Relaxed structures from a DFT study of the reaction PHC(CH3)3* → PC(CH3)3* + H* (decomposition of an adsorbed fragment; the group's H moves to a surface Ge atom that is three or more bonds from its site, and its P atom bonds to a surface Ge atom that is two bonds from its site) at the two atoms of one dimer (Ge-PHC(CH3)3 and Ge-H) on otherwise clean Ge(001)-2×1

They can include metastable forms and reference structures, such as a clean host or a free molecule. Learned potentials proposed many of the starting structures, and made any amorphous part.

A slab (C4Ge112H43P), relaxed in r2SCAN+rVV10 with the first 64 atoms held:
160
Lattice="16.001 0 0 0 16.001 0 0 0 27.5" pbc="T T F"
H 2 0.829 6
H 6 0.829 6
H 10.001 0.829 6
H 14.001 0.829 6
H 2 3.171 6
H 6 3.171 6
H 10.001 3.171 6
H 14.001 3.171 6
H 2 4.829 6
H 6 4.829 6
H 10.001 4.829 6
H 14.001 4.829 6
H 2 7.171 6
H 6 7.171 6
H 10.001 7.171 6
H 14.001 7.171 6
H 2 8.83 6
H 6 8.83 6
H 10.001 8.83 6
H 14.001 8.83 6
H 2 11.172 6
H 6 11.172 6
H 10.001 11.172 6
H 14.001 11.172 6
H 2 12.83 6
H 6 12.83 6
H 10.001 12.83 6
H 14.001 12.83 6
H 2 15.172 6
H 6 15.172 6
H 10.001 15.172 6
H 14.001 15.172 6
Ge 2 2 7
Ge 6 2 7
Ge 10.001 2 7
Ge 14.001 2 7
Ge 2 6 7
Ge 6 6 7
Ge 10.001 6 7
Ge 14.001 6 7
Ge 2 10.001 7
Ge 6 10.001 7
Ge 10.001 10.001 7
Ge 14.001 10.001 7
Ge 2 14.001 7
Ge 6 14.001 7
Ge 10.001 14.001 7
Ge 14.001 14.001 7
Ge 0 2 8.414
Ge 4 2 8.414
Ge 8.001 2 8.414
Ge 12.001 2 8.414
Ge 0 6 8.414
Ge 4 6 8.414
Ge 8.001 6 8.414
Ge 12.001 6 8.414
Ge 0 10.001 8.414
Ge 4 10.001 8.414
Ge 8.001 10.001 8.414
Ge 12.001 10.001 8.414
Ge 0 14.001 8.414
Ge 4 14.001 8.414
Ge 8.001 14.001 8.414
Ge 12.001 14.001 8.414
Ge 15.932 0 9.826
Ge 4.061 4.004 9.833
Ge 7.982 4.001 9.831
Ge 12.031 4.009 9.848
Ge 15.969 4.002 9.832
Ge 4.006 7.992 9.814
Ge 7.954 7.997 9.814
Ge 12.046 7.981 9.801
Ge 15.949 7.997 9.821
Ge 4.053 12.011 9.809
Ge 7.986 12.007 9.813
Ge 12.082 12.018 9.799
Ge 15.996 12.003 9.823
Ge 4.021 15.997 9.838
Ge 7.942 15.999 9.835
Ge 11.991 15.993 9.842
Ge 1.965 0 11.145
Ge 2.021 4 11.144
Ge 10.008 7.948 11.096
Ge 1.973 8.001 11.15
Ge 2.037 12.001 11.148
Ge 10.053 12.046 11.091
Ge 9.994 4.024 11.201
Ge 9.95 15.969 11.2
Ge 13.96 0.004 11.334
Ge 6.035 4.004 11.348
Ge 14.006 4.011 11.349
Ge 5.97 7.982 11.292
Ge 13.988 7.985 11.323
Ge 6.013 12.03 11.297
Ge 14.035 12.005 11.317
Ge 5.984 15.989 11.358
Ge 10.156 9.999 12.322
Ge 1.991 2.001 12.534
Ge 1.986 5.998 12.536
Ge 2.039 10.001 12.542
Ge 1.99 14.001 12.537
Ge 9.979 1.995 12.557
Ge 9.965 6.032 12.609
Ge 9.923 13.956 12.6
Ge 5.977 10.003 12.683
Ge 5.994 2 12.809
Ge 13.985 2.001 12.805
Ge 5.995 6.021 12.81
Ge 13.963 6.008 12.826
Ge 14.053 9.999 12.758
Ge 6.017 13.983 12.837
Ge 14 13.998 12.789
Ge 8.2 10.027 13.666
Ge 11.93 9.994 14.003
Ge 0.08 1.877 14.132
Ge 3.9 2.132 14.133
Ge 3.9 5.875 14.126
Ge 0.073 6.141 14.135
Ge 0.117 9.878 14.122
Ge 3.964 10.134 14.141
Ge 3.906 13.87 14.129
Ge 11.893 13.952 14.113
Ge 0.081 14.129 14.14
Ge 8.077 1.87 14.16
Ge 11.894 2.141 14.153
Ge 11.849 5.932 14.164
Ge 8.035 6.155 14.255
Ge 8.077 13.996 14.269
Ge 0.977 4.01 14.918
Ge 3.035 8.013 14.919
Ge 1.003 12.005 14.924
Ge 3.006 15.999 14.919
Ge 10.947 0.034 14.957
Ge 9.009 4.002 14.982
Ge 11.281 8.038 15.311
Ge 8.783 8.35 15.334
Ge 8.698 11.738 15.329
Ge 11.211 11.921 15.322
Ge 0.616 0.005 15.745
Ge 3.369 4.006 15.744
Ge 0.64 8.012 15.743
Ge 11.393 4.026 15.754
Ge 3.403 12.003 15.751
Ge 8.581 15.979 15.782
P 7.727 10.01 16.709
H 11.832 11.901 16.73
H 11.824 8.125 16.75
H 10.415 9.531 18.1
H 10.083 11.258 18.284
C 8.326 10.002 18.494
H 8.54 7.834 18.572
C 9.819 10.264 18.647
H 7.723 12.08 18.773
H 6.903 8.404 18.935
C 7.965 8.626 19.058
H 6.452 10.91 19.155
C 7.526 11.097 19.207
H 10.098 10.207 19.705
H 8.196 8.6 20.127
H 7.818 11.133 20.261

A slab (C4Ge112H45P), relaxed in r2SCAN+rVV10 with the first 64 atoms held:
162
Lattice="16.001 0 0 0 16.001 0 0 0 27.5" pbc="T T F"
H 2 0.829 6
H 6 0.829 6
H 10.001 0.829 6
H 14.001 0.829 6
H 2 3.171 6
H 6 3.171 6
H 10.001 3.171 6
H 14.001 3.171 6
H 2 4.829 6
H 6 4.829 6
H 10.001 4.829 6
H 14.001 4.829 6
H 2 7.171 6
H 6 7.171 6
H 10.001 7.171 6
H 14.001 7.171 6
H 2 8.83 6
H 6 8.83 6
H 10.001 8.83 6
H 14.001 8.83 6
H 2 11.172 6
H 6 11.172 6
H 10.001 11.172 6
H 14.001 11.172 6
H 2 12.83 6
H 6 12.83 6
H 10.001 12.83 6
H 14.001 12.83 6
H 2 15.172 6
H 6 15.172 6
H 10.001 15.172 6
H 14.001 15.172 6
Ge 2 2 7
Ge 6 2 7
Ge 10.001 2 7
Ge 14.001 2 7
Ge 2 6 7
Ge 6 6 7
Ge 10.001 6 7
Ge 14.001 6 7
Ge 2 10.001 7
Ge 6 10.001 7
Ge 10.001 10.001 7
Ge 14.001 10.001 7
Ge 2 14.001 7
Ge 6 14.001 7
Ge 10.001 14.001 7
Ge 14.001 14.001 7
Ge 0 2 8.414
Ge 4 2 8.414
Ge 8.001 2 8.414
Ge 12.001 2 8.414
Ge 0 6 8.414
Ge 4 6 8.414
Ge 8.001 6 8.414
Ge 12.001 6 8.414
Ge 0 10.001 8.414
Ge 4 10.001 8.414
Ge 8.001 10.001 8.414
Ge 12.001 10.001 8.414
Ge 0 14.001 8.414
Ge 4 14.001 8.414
Ge 8.001 14.001 8.414
Ge 12.001 14.001 8.414
Ge 4.026 0.003 9.839
Ge 7.945 0.003 9.837
Ge 11.99 0.009 9.841
Ge 15.936 0.001 9.824
Ge 4.053 3.99 9.809
Ge 7.985 3.994 9.813
Ge 12.078 3.983 9.801
Ge 15.993 3.999 9.826
Ge 4.013 8.009 9.815
Ge 7.96 8.005 9.817
Ge 12.051 8.018 9.796
Ge 15.956 8.003 9.819
Ge 4.06 11.998 9.833
Ge 7.976 11.999 9.829
Ge 12.017 11.991 9.847
Ge 15.97 12 9.833
Ge 1.967 0 11.145
Ge 2.036 4.003 11.148
Ge 10.049 3.953 11.095
Ge 1.979 8 11.15
Ge 10.021 8.048 11.094
Ge 2.021 12.004 11.146
Ge 9.955 0.026 11.203
Ge 9.981 11.971 11.202
Ge 13.961 0.004 11.326
Ge 6.012 3.972 11.297
Ge 14.03 3.998 11.32
Ge 5.975 8.024 11.297
Ge 13.993 8.009 11.315
Ge 13.997 11.991 11.339
Ge 5.989 0.009 11.363
Ge 6.03 12 11.351
Ge 10.152 6.002 12.323
Ge 1.989 2.001 12.534
Ge 2.042 6.002 12.545
Ge 1.988 10.004 12.535
Ge 1.99 14.003 12.539
Ge 9.941 14.003 12.543
Ge 9.914 2.041 12.603
Ge 9.941 9.953 12.592
Ge 5.98 5.999 12.679
Ge 6.016 2.019 12.839
Ge 13.997 2.003 12.794
Ge 14.049 6.004 12.761
Ge 6.002 9.985 12.818
Ge 13.982 9.991 12.808
Ge 6.009 14.003 12.819
Ge 13.996 14.003 12.787
Ge 8.197 5.993 13.67
Ge 11.922 6.005 14.004
Ge 0.082 1.87 14.139
Ge 3.902 2.129 14.127
Ge 11.886 2.058 14.118
Ge 3.97 5.869 14.143
Ge 0.116 6.124 14.121
Ge 0.079 9.858 14.138
Ge 11.855 9.977 14.107
Ge 3.902 10.129 14.124
Ge 3.906 13.87 14.133
Ge 11.882 13.964 14.093
Ge 0.076 14.125 14.137
Ge 8.063 9.898 14.224
Ge 8.102 14.088 14.158
Ge 8.069 2.016 14.279
Ge 3.006 -0.001 14.92
Ge 1.002 3.997 14.92
Ge 3.037 7.99 14.916
Ge 0.976 11.992 14.92
Ge 10.89 0.011 14.984
Ge 11.2 4.085 15.325
Ge 8.692 4.274 15.324
Ge 8.727 7.692 15.336
Ge 11.236 7.936 15.325
Ge 8.691 12.005 15.365
Ge 11.189 11.978 15.359
Ge 3.397 3.998 15.748
Ge 0.641 7.986 15.745
Ge 3.366 11.997 15.743
Ge 0.614 15.997 15.749
Ge 8.529 0.006 15.771
H 11.811 4.105 16.738
P 7.701 5.988 16.696
H 11.825 7.887 16.746
H 8.23 12.031 16.835
H 11.76 12.009 16.788
H 10.354 5.434 18.137
H 10.069 7.172 18.291
C 8.273 5.966 18.489
H 8.432 3.793 18.568
C 9.77 6.191 18.664
H 7.722 8.059 18.765
H 6.804 4.403 18.905
C 7.87 4.599 19.046
H 6.412 6.921 19.116
C 7.489 7.08 19.191
H 10.031 6.141 19.727
H 8.082 4.565 20.119
H 7.759 7.104 20.251

A slab (C4Ge112H43P), relaxed in r2SCAN+rVV10 with the first 64 atoms held:
160
Lattice="16.001 0 0 0 16.001 0 0 0 27.5" pbc="T T F"
H 2 0.829 6
H 6 0.829 6
H 10.001 0.829 6
H 14.001 0.829 6
H 2 3.171 6
H 6 3.171 6
H 10.001 3.171 6
H 14.001 3.171 6
H 2 4.829 6
H 6 4.829 6
H 10.001 4.829 6
H 14.001 4.829 6
H 2 7.171 6
H 6 7.171 6
H 10.001 7.171 6
H 14.001 7.171 6
H 2 8.83 6
H 6 8.83 6
H 10.001 8.83 6
H 14.001 8.83 6
H 2 11.172 6
H 6 11.172 6
H 10.001 11.172 6
H 14.001 11.172 6
H 2 12.83 6
H 6 12.83 6
H 10.001 12.83 6
H 14.001 12.83 6
H 2 15.172 6
H 6 15.172 6
H 10.001 15.172 6
H 14.001 15.172 6
Ge 2 2 7
Ge 6 2 7
Ge 10.001 2 7
Ge 14.001 2 7
Ge 2 6 7
Ge 6 6 7
Ge 10.001 6 7
Ge 14.001 6 7
Ge 2 10.001 7
Ge 6 10.001 7
Ge 10.001 10.001 7
Ge 14.001 10.001 7
Ge 2 14.001 7
Ge 6 14.001 7
Ge 10.001 14.001 7
Ge 14.001 14.001 7
Ge 0 2 8.414
Ge 4 2 8.414
Ge 8.001 2 8.414
Ge 12.001 2 8.414
Ge 0 6 8.414
Ge 4 6 8.414
Ge 8.001 6 8.414
Ge 12.001 6 8.414
Ge 0 10.001 8.414
Ge 4 10.001 8.414
Ge 8.001 10.001 8.414
Ge 12.001 10.001 8.414
Ge 0 14.001 8.414
Ge 4 14.001 8.414
Ge 8.001 14.001 8.414
Ge 12.001 14.001 8.414
Ge 4.027 0.006 9.836
Ge 7.951 0 9.845
Ge 11.99 0.009 9.845
Ge 15.94 0.004 9.821
Ge 4.053 3.99 9.81
Ge 7.99 3.992 9.82
Ge 12.081 3.982 9.806
Ge 15.99 4 9.828
Ge 4.013 8.008 9.813
Ge 7.964 8.01 9.827
Ge 12.058 8.02 9.797
Ge 15.959 7.999 9.818
Ge 4.053 11.998 9.831
Ge 7.955 11.998 9.82
Ge 12.015 11.99 9.843
Ge 15.972 12 9.826
Ge 1.969 0.007 11.143
Ge 10.054 3.943 11.106
Ge 2.036 4.005 11.147
Ge 1.979 7.996 11.15
Ge 10.039 8.027 11.108
Ge 2.015 12.005 11.147
Ge 9.964 0.045 11.226
Ge 9.965 11.966 11.179
Ge 13.966 0.03 11.319
Ge 6.01 3.97 11.297
Ge 14.033 4.003 11.33
Ge 5.97 8.013 11.298
Ge 13.997 7.98 11.315
Ge 13.998 11.992 11.325
Ge 5.984 0.023 11.36
Ge 6.017 12 11.351
Ge 10.169 5.985 12.344
Ge 1.987 2.005 12.536
Ge 1.983 10.002 12.53
Ge 1.988 14.007 12.532
Ge 9.904 13.978 12.539
Ge 2.037 6.001 12.55
Ge 9.896 9.969 12.594
Ge 9.911 2.052 12.656
Ge 5.983 5.99 12.686
Ge 6.025 2.027 12.85
Ge 13.971 2.014 12.812
Ge 14.004 5.997 12.796
Ge 5.975 9.977 12.808
Ge 14.015 9.983 12.773
Ge 5.982 14.013 12.803
Ge 14.029 14.013 12.751
Ge 8.202 5.974 13.668
Ge 0.073 1.876 14.131
Ge 3.903 2.136 14.127
Ge 3.97 5.863 14.147
Ge 11.888 5.865 14.078
Ge 0.1 6.118 14.116
Ge 0.083 9.85 14.141
Ge 11.903 9.902 14.082
Ge 3.886 10.124 14.124
Ge 3.893 13.877 14.131
Ge 0.082 14.133 14.135
Ge 11.93 14.082 14.073
Ge 11.893 2.237 14.178
Ge 8.016 9.857 14.235
Ge 8.056 14.137 14.154
Ge 8.057 2.088 14.317
Ge 3.001 0.01 14.921
Ge 10.888 0.147 14.921
Ge 0.997 3.997 14.921
Ge 3.03 7.98 14.918
Ge 0.967 11.992 14.914
Ge 11.063 12.003 14.944
Ge 8.837 4.312 15.343
Ge 8.702 7.671 15.345
Ge 11.212 7.876 15.31
Ge 8.582 12.014 15.318
Ge 0.609 0.007 15.746
Ge 0.634 7.973 15.746
Ge 3.357 11.999 15.738
Ge 8.545 0.037 15.755
Ge 3.393 3.998 15.754
Ge 11.385 4.108 15.793
P 7.683 5.967 16.689
H 11.803 7.946 16.73
H 8.379 12.042 16.845
H 10.316 5.432 18.169
H 10.037 7.173 18.305
C 8.232 5.977 18.492
H 8.371 3.801 18.569
C 9.728 6.196 18.682
H 7.698 8.074 18.76
H 6.751 4.428 18.918
C 7.819 4.613 19.051
H 6.37 6.949 19.086
C 7.448 7.096 19.181
H 9.976 6.153 19.748
H 8.039 4.577 20.123
H 7.698 7.117 20.246

A slab (C4Ge112H43P), relaxed in r2SCAN+rVV10 with the first 64 atoms held:
160
Lattice="16.001 0 0 0 16.001 0 0 0 27.5" pbc="T T F"
H 2 0.829 6
H 6 0.829 6
H 10.001 0.829 6
H 14.001 0.829 6
H 2 3.171 6
H 6 3.171 6
H 10.001 3.171 6
H 14.001 3.171 6
H 2 4.829 6
H 6 4.829 6
H 10.001 4.829 6
H 14.001 4.829 6
H 2 7.171 6
H 6 7.171 6
H 10.001 7.171 6
H 14.001 7.171 6
H 2 8.83 6
H 6 8.83 6
H 10.001 8.83 6
H 14.001 8.83 6
H 2 11.172 6
H 6 11.172 6
H 10.001 11.172 6
H 14.001 11.172 6
H 2 12.83 6
H 6 12.83 6
H 10.001 12.83 6
H 14.001 12.83 6
H 2 15.172 6
H 6 15.172 6
H 10.001 15.172 6
H 14.001 15.172 6
Ge 2 2 7
Ge 6 2 7
Ge 10.001 2 7
Ge 14.001 2 7
Ge 2 6 7
Ge 6 6 7
Ge 10.001 6 7
Ge 14.001 6 7
Ge 2 10.001 7
Ge 6 10.001 7
Ge 10.001 10.001 7
Ge 14.001 10.001 7
Ge 2 14.001 7
Ge 6 14.001 7
Ge 10.001 14.001 7
Ge 14.001 14.001 7
Ge 0 2 8.414
Ge 4 2 8.414
Ge 8.001 2 8.414
Ge 12.001 2 8.414
Ge 0 6 8.414
Ge 4 6 8.414
Ge 8.001 6 8.414
Ge 12.001 6 8.414
Ge 0 10.001 8.414
Ge 4 10.001 8.414
Ge 8.001 10.001 8.414
Ge 12.001 10.001 8.414
Ge 0 14.001 8.414
Ge 4 14.001 8.414
Ge 8.001 14.001 8.414
Ge 12.001 14.001 8.414
Ge 4.027 0.003 9.837
Ge 7.948 0.004 9.839
Ge 11.987 0.009 9.844
Ge 15.938 0.001 9.823
Ge 4.053 3.99 9.809
Ge 7.985 3.994 9.815
Ge 12.079 3.983 9.802
Ge 15.994 3.998 9.824
Ge 4.01 8.01 9.811
Ge 7.96 8.005 9.819
Ge 12.049 8.018 9.798
Ge 15.956 8.003 9.818
Ge 4.062 11.998 9.834
Ge 7.975 12 9.831
Ge 12.018 11.991 9.848
Ge 15.972 12 9.832
Ge 1.968 0 11.143
Ge 10.05 3.95 11.099
Ge 2.036 4.003 11.147
Ge 1.978 7.999 11.148
Ge 10.024 8.051 11.104
Ge 2.022 12.002 11.146
Ge 9.957 0.03 11.215
Ge 9.982 11.974 11.204
Ge 13.963 0.002 11.323
Ge 6.011 3.97 11.298
Ge 14.033 3.997 11.319
Ge 5.969 8.028 11.291
Ge 13.993 8.007 11.313
Ge 14 11.991 11.336
Ge 5.987 0.009 11.359
Ge 6.03 11.999 11.354
Ge 10.143 5.995 12.328
Ge 1.99 2 12.532
Ge 2.039 6.001 12.543
Ge 1.988 10.002 12.534
Ge 1.99 14.003 12.537
Ge 9.907 2.054 12.624
Ge 9.93 9.965 12.603
Ge 9.931 13.998 12.555
Ge 5.968 6.004 12.671
Ge 6.013 2.016 12.838
Ge 14.004 2.001 12.789
Ge 14.047 6.001 12.759
Ge 6 9.981 12.819
Ge 13.986 9.99 12.803
Ge 6.005 14.006 12.819
Ge 14 14.002 12.783
Ge 8.18 6.002 13.667
Ge 11.929 5.98 14.012
Ge 0.084 1.869 14.136
Ge 3.901 2.131 14.126
Ge 11.907 2.063 14.128
Ge 3.964 5.871 14.14
Ge 0.113 6.123 14.119
Ge 0.079 9.857 14.136
Ge 11.867 9.98 14.108
Ge 3.9 10.129 14.124
Ge 3.904 13.872 14.132
Ge 11.896 13.945 14.099
Ge 0.078 14.125 14.134
Ge 8.052 9.889 14.239
Ge 8.088 14.097 14.166
Ge 8.055 2.009 14.291
Ge 3.005 0.001 14.919
Ge 1.001 3.996 14.918
Ge 3.032 7.992 14.916
Ge 0.974 11.991 14.916
Ge 10.909 0.005 14.957
Ge 8.667 4.275 15.313
Ge 8.736 7.683 15.343
Ge 11.245 7.93 15.307
Ge 11.2 4.072 15.366
Ge 8.673 12.006 15.366
Ge 11.192 11.971 15.389
Ge 3.398 4 15.746
Ge 0.636 7.984 15.744
Ge 3.364 11.998 15.741
Ge 0.613 15.996 15.747
Ge 8.553 0.005 15.776
P 7.722 5.978 16.718
H 11.833 7.897 16.728
H 8.198 12.034 16.831
H 10.398 5.275 18.023
H 10.215 7.021 18.236
H 8.4 3.729 18.521
C 8.366 5.909 18.486
C 9.879 6.048 18.597
H 7.945 8.024 18.814
H 6.833 4.426 18.963
C 7.915 4.557 19.044
H 6.59 6.954 19.207
C 7.677 7.052 19.236
H 10.186 5.952 19.644
H 8.188 4.491 20.101
H 7.993 7.046 20.284
